Simulation summary

Calculations on orthorhombic HfCuGe (Pnma) with GGA-PBEsol yield a calculated band gap of 0.00 eV.